Calculated properties

| Compound | Space group | Functional | Formation energy [eV atom⁻¹] |
|---|---|---|---|
| GeP3 | R-3m, No. 166 | DFT-r2SCAN | 0.03 |